oxygen vacancy, low-density amorphous InGaZnO₄, 4.75 g/cc, mean over sites by HSE06 (relaxed in HSE06) (remark: a learned potential made the glass; not checked against measurements; the RPA puts such levels lower in energy) => transition level below conduction band (+2/0) 0.42 eV